Calculated properties

[r²SCAN] chalcopyrite AgGaS2 in I-42d, +1.6% (100) biaxial strain: electron band mass = 0.17 mₑ
[DFT-LDA] Br6PdTe2 in P-1: electron band mass = 0.71 mₑ
[AM05] MgS6Zn5 in C222: electron band mass = 0.18 mₑ
[DFT-LDA] Sr3V2O8 in R-3m, -1.5% biaxial strain in the (0001) plane: electron band mass = 1.83 mₑ
[r²SCAN] LaOS in Cmce, -3.6% (010) biaxial strain: electron band mass = 0.67 mₑ
[r²SCAN] BaAs2O6 in C2/c: electron band mass = 0.50 mₑ
[MS-B86bl] F6TiZn in R-3 (remark: doubtful): electron band mass = 4.83 mₑ
[MGGAC] C22H15Br2O6P in P1 (remark: doubtful): electron band mass = 4.35 mₑ
[HISS] C2N2O6S2 in C2/c, at 6 GPa: electron band mass = 2.65 mₑ
[r2SCAN+D3(BJ)] Kr in P63/mmc: electron band mass = 0.47 mₑ [measured: Kr (solid, Fm-3m): electron mass = 0.5 m_e (from Wannier series of methyl iodide impurity, impurity absorption spectra)]
[LDA+U] Cu2Se3Si in Cc: electron band mass = 0.09 mₑ
[HSE] La2O7Zr2 in Fd-3m, +2% (001) biaxial strain: electron band mass = 0.80 mₑ